First-principles data

1. Ba2CeTiO6 in Fm-3m: HSE06 hybrid DFT strongest infrared line in HSE06 153 cm⁻¹, strength of the strongest infrared line in HSE06 7055 km/mol per formula unit, strength per volume of all the infrared lines in HSE06 112.60 km/mol per Å³, share of the strongest infrared line in the strength of all, in HSE06 43 %, highest vibration at Γ, without the longitudinal shift, in HSE06 780 cm⁻¹
2. K₂HfO₃ in Cmc2₁: HSE06 hybrid DFT strongest infrared line in HSE06 371 cm⁻¹, strength of the strongest infrared line in HSE06 1121 km/mol per formula unit, strength per volume of all the infrared lines in HSE06 27.32 km/mol per Å³, share of the strongest infrared line in the strength of all, in HSE06 38 %, highest vibration at Γ, without the longitudinal shift, in HSE06 736 cm⁻¹
3. CuNiO₂ in I4₁/amd: HSE06 hybrid DFT strongest infrared line in HSE06 455 cm⁻¹, strength of the strongest infrared line in HSE06 1542 km/mol per formula unit, strength per volume of all the infrared lines in HSE06 55.67 km/mol per Å³, share of the strongest infrared line in the strength of all, in HSE06 73 %, highest vibration at Γ, without the longitudinal shift, in HSE06 596 cm⁻¹
4. SnSbP in Pbam: HSE06+D3 (remark: relaxed again to a volume 9% smaller than its try's) strongest infrared line in HSE06 308 cm⁻¹, strength of the strongest infrared line in HSE06 332 km/mol per formula unit, strength per volume of all the infrared lines in HSE06 9.51 km/mol per Å³, share of the strongest infrared line in the strength of all, in HSE06 46 %, highest vibration at Γ, without the longitudinal shift, in HSE06 333 cm⁻¹